First-principles data

trititanium aluminide (space group #59), (001) surface, 10.1 Å film | EAM (force field) | surface energy 1.33 J/m²